Computed values

LDA run on GeSi13 [R3m] finished: conduction-band effective mass = 0.26 m_0
HSE06 run on Li2HgSnSeTe3 [Cm] (remark: doubtful) finished: conduction-band effective mass = 0.15 m_0
LDA run on ZnHgS2 [Pna21] finished: conduction-band effective mass = 0.06 m_0
r²SCAN run on Pb3Sr2BaS6 [C2/m] finished: conduction-band effective mass = 0.31 m_0
r2SCAN+rVV10 run on RbCsTe [F-43m] finished: conduction-band effective mass = 0.32 m_0
PBEsol run on HgInGaTe4 [I-4] finished: conduction-band effective mass = 0.07 m_0
r²SCAN run on Hf2SrPb2O7 [I4/mmm] finished: conduction-band effective mass = 0.63 m_0
rMGGAC run on NbGaPb2O6 [I4/m] (remark: doubtful) finished: conduction-band effective mass = 0.76 m_0
LAK run on Sn3Rh3Zr3Li2Na [Imm2] (remark: doubtful) finished: conduction-band effective mass = 2.24 m_0
PBEsol run on ZnMg3Se4 [R-3m] finished: conduction-band effective mass = 0.26 m_0
PBEsol+SOC run on TaLi3Se4 [P-43m] (remark: doubtful) finished: conduction-band effective mass = 1.71 m_0
PBEsol run on TiAl2MgO6 [R-3] (remark: doubtful) finished: conduction-band effective mass = 3.53 m_0
r2SCAN+D3(BJ) run on SbPO4 [Cmcm] (remark: doubtful) finished: conduction-band effective mass = 0.70 m_0
LDA+U run on TaSbV2O10 [Amm2] (remark: doubtful) finished: conduction-band effective mass = 2.16 m_0
AM05 run on Ag2SiS3 [Cc] finished: conduction-band effective mass = 0.21 m_0
r²SCAN run on La4Si3GeO14 [Pm] finished: conduction-band effective mass = 0.64 m_0
HSE06 run on SrCaSn2S4 [P2/m] finished: conduction-band effective mass = 0.28 m_0
PBEsol run on LiAg3TiSe4 [P-43m] finished: conduction-band effective mass = 1.53 m_0
r²SCAN run on AlB2P2Sb [P3m1] finished: conduction-band effective mass = 0.36 m_0
r²SCAN run on AuKICl [R3m] finished: conduction-band effective mass = 0.58 m_0
PBEsol run on PbSn2O6 [Cm] finished: conduction-band effective mass = 0.20 m_0
HSE06 run on LuSi2TaO8 [I-4m2] finished: conduction-band effective mass = 1.86 m_0
r²SCAN run on AuAg3Te2 [R32] (remark: doubtful) finished: conduction-band effective mass = 0.32 m_0
PBEsol+SOC run on NaICl6 [R-3] (remark: doubtful) finished: conduction-band effective mass = 5.64 m_0
PBEsol run on Pb2MgBr5Cl [Cm] finished: conduction-band effective mass = 0.50 m_0
PBEsol run on Zn3Mg2S2Te3 [Imm2] finished: conduction-band effective mass = 0.14 m_0
LDA run on AlIn2PSb2 [I-4m2] (remark: doubtful: the gap is so narrow that the bands may be inverted) finished: conduction-band effective mass = 0.03 m_0
r²SCAN run on Hg2PbMgS4 [I-42m] finished: conduction-band effective mass = 0.36 m_0
vdW-DF-cx run on Ba2SrPbS4 [P2/m] (remark: doubtful) finished: conduction-band effective mass = 0.48 m_0
r²SCAN run on Zn2ScIn3O8 [R-3m] finished: conduction-band effective mass = 0.26 m_0
r²SCAN run on Sr2La2Ag2Se3S3 [Cm] finished: conduction-band effective mass = 0.47 m_0
PBEsol run on Tl2HgCl2 [I4/mmm] finished: conduction-band effective mass = 0.32 m_0